Computed values

transition-state theory on optB88-vdW//r2SCAN+rVV10 predicts that the reaction Hf(NMe2)4 → HfC8H24N4(H)* (in which the surface's O-H bond parts, with what it took from the surface in brackets; Hf(NMe2)4 = tetrakis(dimethylamido)hafnium) at a full inhibitor layer of FC6H4NH2 (bound by FC6H4NH2 + OH* → C6H5NF* + H2O; 3.3 per nm²) on a-HfO2 slab with 6.7 surface OH per nm² (1.19 nm² cell, gas at 10 Pa) (remark: not checked against measurements; one patch of a glass that a learned potential made; with estimated vibrations) has a log10 of the surface reaction rate constant relative to the adsorbed state, k in s⁻¹, T = 250 °C of 5.5.
transition-state theory on optB88-vdW//r2SCAN+rVV10 gives the reaction Ru(tmm)(CO)3 → Ru(tmm)(CO)2* + CO* (Ru(tmm)(CO)3 = tricarbonyl(trimethylenemethane)ruthenium) at a full inhibitor layer of trichloro(propyl)silane (bound by Si(nPr)Cl3 → SiC3H7Cl2* + Cl*; 2.0 per nm²) on bare Cu(111) (1.48 nm² cell, gas at 10 Pa) (remark: not checked against measurements; a spectator ligand has slipped on or left its metal; the inhibitors move aside, over an unknown barrier; with estimated vibrations) a log10 of the surface reaction rate constant relative to the adsorbed state, k in s⁻¹, T = 250 °C of -7.8, a decadic logarithm of the reverse reaction rate constant, k in s⁻¹, at 250 °C of 12.1 and a log10(forward TOF / s⁻¹) at 250 °C, without the back reaction of -15.7.
transition-state theory on optB88-vdW//r2SCAN+rVV10 gives the reaction [C2H5O]* + Ru(PhEt)(Et-chd) → [C2H5O]Ru(PhEt)* + Et-chd (Ru(PhEt)(Et-chd) = (1-ethyl-1,4-cyclohexadiene)(ethylbenzene)ruthenium) at a full inhibitor layer of ethanol (bound by EtOH → C2H5O* + ½ H2; 5.7 per nm²) on pristine Ru(0001) (1.57 nm² cell, gas at 10 Pa) (remark: not checked against measurements; from a constrained structure, not a true saddle; the products lie above the transition state; with estimated vibrations) a log10 of the reactive sticking coefficient at 250 °C of -24.1.
transition-state theory on optB88-vdW//r2SCAN+rVV10 predicts that the reaction MoOF4 → MoOF3* + F* at a full inhibitor layer of acetic acid (bound by AcOH → C2H3O2* + ½ H2; 7.4 per nm²) on pristine W(110) (1.48 nm² cell, gas at 10 Pa) (remark: not checked against measurements; an unconfirmed saddle; each molecule is taken to wait as the bound ion; its electronic state is in doubt; the inhibitors move aside, over an unknown barrier; the top may be a constrained point on the way into the layer; with estimated vibrations) has a decadic logarithm of the reverse reaction rate constant, k in s⁻¹, at 400 °C of 0.7.
HSE06-D3(BJ)//r2SCAN+rVV10 with a ωB97M-V cluster correction gives the reaction Si-H* + MoCl5 → Si-Cl* + MoHCl4 on 4H-SiC(0001) with 1 ML of H (one atop each surface Si) (0.98 nm² cell) (remark: r2SCAN+rVV10 missed its lab check on barriers; on the hexagonally stacked one of this polytype's two terraces) a transition-state level, with the zero of energy at the separated reactants of 0.78 eV.
RPBE//r2SCAN+rVV10 gives the reaction O-H* + WCl5 → O-WCl4* + HCl on O-terminated TiN(111) with 1 ML O on the sites of the next N layer and H on 1/3 of the O atoms (0.93 nm² cell) (remark: r2SCAN+rVV10 missed its lab check on barriers; a lower path may exist; other bonds change too) a transition-state level, with the zero of energy at the separated reactants of 1.26 eV.
transition-state theory on optB88-vdW//r2SCAN+rVV10 predicts that the reaction MoO2Cl2 → MoO2Cl* + Cl* at a full inhibitor layer of (dimethylamino)dimethyl(3,3,3-trifluoropropyl)silane (bound by SiMe2(C2H4CF3)(NMe2) → SiC7H15NF3* + ½ H2; 2.0 per nm²) on pristine Mo(110) (1.54 nm² cell, gas at 10 Pa) (remark: not checked against measurements; an upper limit; other bonds change too; the adsorbed precursor is ionized, so this holds only at about one per cell; the inhibitors move aside, over an unknown barrier; with estimated vibrations) has a log10(net TOF / s⁻¹) at 250 °C, without competing reactions of 4.2, a log10(net TOF / s⁻¹) at 400 °C, without competing reactions of 4.2 and a log10(net TOF / s⁻¹) at 550 °C, without competing reactions of 4.1.
HSE06-D3(BJ)//r2SCAN+rVV10 gives the reaction N-H* + Ru(dmbd)(CO)3 → N-Ru(CO)3(dmbd·H)* (Ru(dmbd)(CO)3 = tricarbonyl(2,3-dimethylbutadiene)ruthenium) on NH2/H-terminated Si(100)-(2×1) (one of each per dimer, all NH2 on the same side of the dimer row) (1.18 nm² cell) (remark: not checked against measurements) a reaction energy to the adsorbed products, relative to the separated reactants of 0.53 eV.
ωB97M-V//r2SCAN+rVV10 predicts that the reaction O-H* + Hf(NMe2)4 → O-Hf(NMe2)3* + HNMe2 (Hf(NMe2)4 = tetrakis(dimethylamido)hafnium) at a full inhibitor layer of aniline (bound by aniline → C6H6N* + H*; 1.4 per nm²) on a-SiO2 in the dried state (surface concentration of free OH: 1.4/nm²) with Si sites that are strained and exposed (1.45 nm² cell) (remark: not checked against measurements; from a constrained structure, not a true saddle; one patch of a glass that a learned potential made; the slab has a lower form) has a transition-state level, with the zero of energy at the separated reactants of -1.11 eV and a transition-state energy relative to the adsorbed state of 0.98 eV.
r2SCAN+rVV10 gives the reaction O-H* + MoCl5 → O-MoCl4* + HCl at a full inhibitor layer of bis(dimethylamino)dimethylsilane (bound by SiMe2(NMe2)2 + H* → SiC4H12N* + C2H7N; 2.0 per nm²) on β-Si3N4(0001) with mixed OH/NH termination (6.0 and 6.0 groups per nm², respectively) (1.50 nm² cell) (remark: not checked against measurements; the slab has a lower form) a transition-state level, with the zero of energy at the separated reactants of 1.66 eV, a transition-state energy relative to the adsorbed state of 2.32 eV, a ΔE_TS = E_TS(with inhibitor) − E_TS(without inhibitor), best site on each surface of 1.62 eV and a ΔE_rxn (separated reactants → separated products) of 1.20 eV.
HSE06-D3(BJ)//r2SCAN+rVV10 predicts that the reaction HfCp(NMe2)3 → Hf(C5H5)(NMe2)2* + NMe2* (HfCp(NMe2)3 = (cyclopentadienyl)tris(dimethylamido)hafnium) on wurtzite-structure (B4) CoO(0001) with 5.7 bridging OH per nm², standing in for the native oxide of cobalt (1.40 nm² cell) (remark: r2SCAN+rVV10 missed its lab check on barriers; a lower path may exist) has a transition-state level, with the zero of energy at the separated reactants of -1.17 eV.
optB88-vdW//r2SCAN+rVV10 gives the reaction Ru(tmm)(CO)3 → Ru(tmm)(CO)2* + CO (Ru(tmm)(CO)3 = tricarbonyl(trimethylenemethane)ruthenium) at a full inhibitor layer of butanethiol (bound by BuSH + OH* → C4H9S* + H2O; 5.8 per nm²), less one molecule per cell, on hydroxylated (0001) face of hexagonal La2O3 at an areal OH density of 10.0 nm⁻² (1.20 nm² cell) (remark: not checked against measurements; from a constrained structure, not a true saddle; the slab has a lower form; the surface has many forms, and lower ones may exist) a transition-state level, with the zero of energy at the separated reactants of 3.04 eV, a transition-state energy relative to the adsorbed state of 3.90 eV and a ΔE_TS = E_TS(with inhibitor) − E_TS(without inhibitor), best site on each surface of 2.39 eV.
r2SCAN+rVV10 predicts that the reaction HfCp(NMe2)3 → C11H22HfN3* + H* (by C-H scission, on the surface's metal atoms; HfCp(NMe2)3 = (cyclopentadienyl)tris(dimethylamido)hafnium) on uncovered cubic TaN(100) in a distorted form (1.54 nm² cell) (remark: not checked against measurements; a structure isn't fully relaxed; the ideal slab's distortion is peculiar to this cell) has a reaction energy to the adsorbed products, relative to the separated reactants of -4.40 eV.
r2SCAN+rVV10 gives the reaction Mo(NtBu)2(NMe2)2 → C12H29MoN4* + H* (by C-H scission; Mo(NtBu)2(NMe2)2 = bis(tert-butylimido)bis(dimethylamido)molybdenum) on amorphous RuO2 film on Ru(0001) bearing 3.8 OH/nm² (model of the native oxide on Ru) (1.57 nm² cell) (remark: this method missed its lab check on barriers; one patch of a glass that a learned potential made) a transition-state level, with the zero of energy at the separated reactants of -2.42 eV.
transition-state theory on rev-vdW-DF2//r2SCAN+rVV10 predicts that MoCl5 adsorbed on hydroxylated (0001) face of hexagonal wurtzite ZnO with OH in bridging positions at 5.6 groups per nm² (1.08 nm² cell) (remark: not checked against measurements; includes a rearrangement of the surface; the polar slab has an unscreened field) has an Arrhenius activation energy of molecular desorption at 250 °C of 4.21 eV, a decadic logarithm of the molecular desorption rate constant in s⁻¹ at 150 °C of -32.2, a decadic logarithm of the molecular desorption rate constant in s⁻¹ at 250 °C of -22.6, a decadic logarithm of the molecular desorption rate constant in s⁻¹ at 350 °C of -16.1 and a decadic logarithm of the molecular desorption rate constant in s⁻¹ at 450 °C of -11.4.